Computed values

[HSE06 ΔSCF on r²SCAN+rVV10 geometries] β-Si₃N₄(0001) surface with 6.0 NH₂ and 6.0 NH groups per nm², W atom (in a molecule with no bond to the surface; bonded to 4 N) of intact adsorbed W(NtBu)2(NMe2)2, adsorption density 0.67 nm⁻² (remark: its lab check passed, but had no case like this; its calibration, in a metal, may not carry over; less sure for a transition metal in a compound): BE(W 4f7/2) relative to E_vac of the surface prior to adsorption (single-line experimental calibration) = 37.68 eV
[r²SCAN] indium zinc oxide (amorphous, 1 In per 1 Zn), Zn atom (bonded to 4 O; 3.05 Å from the defect) at an O vacancy holding one H (charge +1; as H on metal; the missing O was bonded to 2 In and 2 Zn; nearest metals Zn at 1.9 Å, In at 2.1 Å, In at 2.2 Å, Zn at 2.3 Å and Zn at 3.0 Å) (remark: such values missed their lab check; a learned potential made the glass): ⁶⁷Zn NMR quadrupolar coupling parameter C_Q = 27.8 MHz, electric field gradient asymmetry parameter = 0.63
[r²SCAN] titanium disilicide (Cmcm), freestanding [100]-oriented nanowire, 1.47 nm in diameter,, 42 atoms per unit cell, composition Ti₁₄Si₂₈ (remark: magnetic here, unlike the bulk, perhaps spuriously): mean change in bond length after relaxation, relative to the as-cut structure = -0.7 %, greatest width of the nanowire between atomic centres = 13.8 Å
[HSE06 (partly with r²SCAN force constants) + T-matrix and Boltzmann transport] bixbyite diindium trioxide, arsenic substitutional on oxygen, charge state +3, As relaxed off-center, resembling an interstitial–vacancy pair, free-carrier scattering neglected (remark: the same calculation in r2SCAN missed its lab check on dopants that give free carriers; the defect's scattering is probably a little low; rough, as it's largely extrapolated to long waves): κL at room temperature with 1 × 10²¹ defects/cm³ = 3.39 W/mK
[GGA-PBEsol] KNbO₃ with the perovskite structure, (111) thin film under +2% biaxial strain, SG Cm, pseudocubic a ≤ b ≤ c (remark: not checked against measurements; the cell is polar, so this may be a frozen ferroelectric's response): polarization P from ionic displacements and formal charges = 29.5 μC/cm²
[HSE06 (partly with r²SCAN force constants) + T-matrix and Boltzmann transport] monoclinic gallium sesquioxide, lead substitutional on gallium, octahedrally coordinated Ga site, q = +1, defect density 1e20 cm⁻³, without phonon-carrier scattering, orientation-averaged (remark: the same calculation in r2SCAN missed its lab check on dopants that give free carriers; the defect's scattering is probably a little low): 200 K lattice thermal conductivity = 19.0 W/mK, 400 K lattice thermal conductivity = 9.65 W/mK, 600 K lattice thermal conductivity = 6.65 W/mK
[ωB97M-V/SMD//B3LYP-D4] first transition state in the aqueous cleavage of the Si-Si bond of Si(SiH3)2(OH)-SiH3 (a cluster model of silicon) by water (helped by NH3), 3 further explicit waters, etchant at 1 mol/L, direct path with no adduct; at this point: Si-O forms, Si-Si breaks and H transfer: Si-Si WBO (bond to leaving group) = 0.76, IAO partial charge of the central Si = 0.71 e, net atomic charge of the leaving Si from IAO population analysis = 0.14 e, Wiberg bond index of the forming Si–O bond = 0.37
[transition-state theory on HSE06-D3(BJ)//r²SCAN+rVV10 with a ωB97M-V cluster correction] a-SiO₂ surface with an areal OH density of 4.1 × 10¹⁴ cm⁻², reaction (O)2SiHCl* + H2O → (O)2SiH(OH)* + HCl (co-reactant's ligand exchange; following O-H* + SiHCl3 → O-SiHCl2* + HCl and then O-H* + O-SiHCl2* → (O)2SiHCl* + HCl; the grafted Si is bonded to two O of the surface), simulation box cross-sectional area: 1.45 nm2 (remark: r2SCAN+rVV10 missed its lab check on barriers; one patch of a glass that a learned potential made; the saddle may be that of another motion): log10 of the barrier-crossing rate in s⁻¹ per vacant site from the gas phase at 100 °C and 1 Torr = -4.0, log10 of the barrier-crossing rate in s⁻¹ per vacant site from the gas phase at 200 °C and 1 Torr = -3.0, log10 of the barrier-crossing rate in s⁻¹ per vacant site from the gas phase at 300 °C and 1 Torr = -2.4, log10 of the barrier-crossing rate in s⁻¹ per vacant site from the gas phase at 400 °C and 1 Torr = -1.9, log10 of the first-order rate constant in s⁻¹ for barrier crossing from the adsorbed state at 100 °C = -0.7, log10 of the first-order rate constant in s⁻¹ for barrier crossing from the adsorbed state at 200 °C = 1.6
[PBEsol on rescaled r²SCAN geometries] rhodium aluminide (Pm3̄m), Ar at a vacancy trap on the Al sublattice (remark: not checked against measurements; the small cell strains the interstitial, raising its energy): log₁₀ cv for 50% Ar trapping at 100 °C (cv in vacancies per host atom) = -93.5, log₁₀ cv for 50% Ar trapping at 400 °C (cv in vacancies per host atom) = -51.6, log₁₀ cv for 50% Ar trapping at 800 °C (cv in vacancies per host atom) = -32.2
[r²SCAN] TaSi2 (P6222), dissolved La, rich limits set by the pure elements or spontaneous vacancies, ignoring other compounds (remark: this method missed its lab check): Ta-rich equilibrium activation enthalpy of diffusion via V_Si, with its most stable site as the zero of energy = 1.32 eV, Si-rich equilibrium activation enthalpy of diffusion via V_Si, with its most stable site as the zero of energy = 4.08 eV
[DD-r²SCAN] α-quartz germanium(IV) oxide, vacant oxygen site, net spin moment: 1 μB for charge +1, 0 μB for charge 0, metastable defect configuration for charge 0 (remark: one charge is never the lowest (negative U); such values missed their lab check): FWHM at 0 K of the luminescence from electron capture by a centre of charge +1 = 0.53 eV, 0 K emission peak width (FWHM) for capture of a VBM hole by the 0 charge state = 0.54 eV
[GGA-PBEsol] single Mn adatom on Pt(111) with both in-plane lattice constants reduced by 1.5% (remark: not checked against measurements): minimum activation energy for surface diffusion by hopping = 0.151 eV
[DD-RSH-CAM] HfZrO4 (P21), Na on Zr's site, an ordered alloy: (+1/−1) transition level above the valence band = 1.95 eV, (+1/−1) transition level below the conduction band = 4.77 eV
[RPBE//rev-vdW-DF2] the reaction Cu(P(CH3)3)(acac)* → Cu(P(CH3)3)* + acac* on Al-terminated θ-CuAl2(001) precovered with 15.9 Al per nm², 1.83 nm² cell, acac: acetylacetonate (remark: an adsorbed state may be short-lived; the saddle has no imaginary mode on a rigid slab; the top lies below the separated reactants or products): ETS − EIS, with the adsorbed reactant as initial state = -0.51 eV
[HSE] wurtzite aluminium nitride, defect pair of a beryllium substitutional on aluminum and a zinc substitutional on aluminum, energetically preferred configuration in each charge state (remark: the pair may not be bound; not checked against measurements): lowest principal elastic dipole moment at charge -2 and EF = Ev (positive sign: defect expands the lattice) = -10.4 eV, P2 (principal elastic dipole components ordered P1 ≤ P2 ≤ P3, positive = expansive), q = -2, EF = E_VBM = 7.7 eV, most positive principal value of the elastic dipole tensor for charge state -2, Fermi level pinned at the VBM (positive for an expansive defect) = 8.0 eV
[rev-vdW-DF2] reaction Rh(cod)* + O* → Rh(cyclo[CH₂CH₂CHCHCH₂CHCHCH])* + OH* on Rh(100), cod: 1,5-cyclooctadiene: C–H distance in the transition state, breaking bond = 1.42 Å, d(H–O) at the transition state for the incipient bond = 1.19 Å, magnitude of the imaginary vibrational wavenumber at the saddle point, slab kept rigid = 1377 cm^-1, q_Bader(ads) at the TS = -0.33 e, zero-point energy correction to the forward activation energy = -0.16 eV